Calculated properties

We ran r2SCAN meta-GGA on the (11-1) facet of As1 Nb1 O5 (space group Cc, No. 9) and found that its surface energy γ is 0.91 J/m^2.

When the (010) facet of In4 Ni1 Sn4 (space group Cmmm, No. 65) (nonmagnetic calculation) is calculated with r2SCAN+rVV10, the surface energy γ is 0.43 J/m^2.

We ran r2SCAN meta-GGA on the (10-10) facet of Fe6 Ge6 Mg1 (space group P6/mmm, No. 191) and found that its surface energy γ is 1.29 J/m^2.

When the (150) facet of In2 S1 Te2 (space group Imm2, No. 44) is calculated with r2SCAN meta-GGA (remark: perhaps lowered by a distortion), the surface energy γ is 0.34 J/m^2.

We ran r2SCAN meta-GGA on the (302) facet of O4 Sr1 Tb2 (space group Pnma, No. 62) and found that its surface energy γ is 1.22 J/m^2.

We ran r2SCAN+rVV10 on the (113) surface of Al2BiAs (space group P-4m2) and found that its surface energy γ is 0.72 J/m^2.

We ran r2SCAN meta-GGA on the (10-2) surface of Cu5Au4Al (space group P-1) and found that its surface energy γ is 1.15 J/m^2.

When the (011) facet of Fe1 Pa1 Sc2 (space group Cmcm, No. 63) (nonmagnetic calculation) is calculated with r2SCAN meta-GGA, the surface energy γ is 1.47 J/m^2.

When the (20-21) facet of C2 Ga1 V3 (space group P63/mmc, No. 194) is calculated with r2SCAN meta-GGA, the surface energy γ is 2.17 J/m^2.

We ran r2SCAN+rVV10 on the (101) surface of CaTiN2 (space group P4/nmm) and found that its surface energy γ is 1.45 J/m^2.

When the (100) facet of zinc-blende InP is calculated with r2SCAN+rVV10, the surface energy γ is 1.09 J/m^2. In the lab, InP (F-43m) shows a surface energy of 0.86 J/m² ((110) face, fracture surface energy).

We ran r2SCAN+rVV10 on the (11-1) facet of Ag1 Cd3 Cl8 (space group C2/m, No. 12) and found that its surface energy γ is 0.26 J/m^2.